Simulation summary

Calculations on an In atom (bonded to 6 O; 3.68 Å from the defect) at an O vacancy (charge +2; the missing O was bonded to 3 In and 1 Ga; nearest metals In at 1.7 Å, Ga at 2.5 Å, In at 2.5 Å, In at 2.6 Å and Zn at 3.0 Å) in amorphous InGaZnO4 with a low mass density of 5.53 g cm⁻³ with r²SCAN (remark: such values missed their lab check, which had only other elements; a learned potential made the glass; includes a lasting rearrangement of the glass) yield a C_Q(¹¹⁵In) of 275 MHz and an asymmetry parameter of the nuclear quadrupole interaction of 0.84.